Simulation summary

Formula; System; Method; Remark; Energy of solution with corundum consumed and monoclinic ZrO2 released [eV per Al]; Change in vacuum-level discontinuity on dopant incorporation (surface near the dopants minus remote surface) [eV]
isolated slab with 6 metal-atom layers built from bulk P21/c ZrO2 in the (111) orientation; unpassivated, 49 Å² cell containing 2 Al_Zr and 1 oxygen vacancy, dopants in the first cation layer at the surface; LDA on r²SCAN+rVV10 geometries; not checked against measurements; 0.768; 0.24